DFT results

| Crystal | Case | Theory | Remark | Quadrupole coupling eQVzz/h of ⁷⁵As [MHz] |
|---|---|---|---|---|
| GaAs | As_Ga–O_As, charge 0, spin 1/2, about C3v symmetry, nucleus: As with 4 Ga at 2.45 to 2.48 Å, 8.31 Å from the atom with the most spin, mean of 6 alike | DD-PBE0 on HSE06 geometries | this charge is never the stable one; the cell is far too small for this state; the sign means little, as η is near 1 | 9.96 |